DFT results

reaction Ru(CH3)Cp(CO)2(g) + CH3CH2OH(g) → Ru(s) + CpH(g) + CH3CHO(g) + 2 CO(g) + CH4(g) by RPBE//rev-vdW-DF2 (remark: this method missed its lab check, putting depositions too far uphill) -> reaction energy without zero-point or thermal corrections 1.47 eV, ΔG_rxn (200 °C, each gas at 1 bar) -0.87 eV, ΔG_rxn (300 °C, each gas at 1 bar) -1.30 eV, ΔG_rxn (400 °C, each gas at 1 bar) -1.72 eV